formula & space group & case & method & remark & result \\
\hline
monoclinic ZrO$_{2}$ & P2$_{1}$/c, no. 14 & Os-for-Zr substitution, charge 0, spin 1, about C1 symmetry, nucleus: Zr with 7 O at 2.04 to 2.31 Å, 3.41 Å from the atom with the most spin & DD-PBE0 on HSE06 geometries & not checked against measurements & quadrupole coupling eQVzz/h of ⁹¹Zr -26.8 MHz \\
zircon-type ZrSiO$_{4}$ & - & defect pair of a P-for-Si substitution and a F-for-O substitution, charge -1, spin 1/2, about C1 symmetry, nucleus: Zr with 7 O at 2.14 to 2.33 Å and 1 F at 2.18 Å, with the most spin & r2SCAN on HSE06 geometries & not checked against measurements; this charge is never the stable one & quadrupole coupling eQVzz/h of ⁹¹Zr -25.8 MHz \\
ordered Hf$_{0.5}$Zr$_{0.5}$O$_{2}$ & Pc, no. 7 & defect pair of the O self-interstitial and a Ta-for-Hf substitution, polar orthorhombic phase, Hf and Zr in alternate (001) planes, charge -2, spin 1/2, about C1 symmetry, nucleus: Zr with 7 O at 2.03 to 2.30 Å, 3.42 Å from the atom with the most spin & PBEsol on HSE06 geometries & not checked against measurements & quadrupole coupling eQVzz/h of ⁹¹Zr 33.3 MHz \\
cubic Y2O3 & Ia-3 & Zr on Y's site next to a vacancy of Y, charge -1, spin 1/2, on the Y site with 6 O at a mean 2.28 Å and the Y site with 6 O at a mean 2.28 Å, about C1 symmetry, nucleus: Zr with 6 O at 1.98 to 2.28 Å, part of the defect, 5.71 Å from the atom with the most spin & r2SCAN on HSE06 geometries & this charge is never the stable one & quadrupole coupling eQVzz/h of ⁹¹Zr -33.7 MHz; net spin on the atom (in its Voronoi cell) 0.000 electrons \\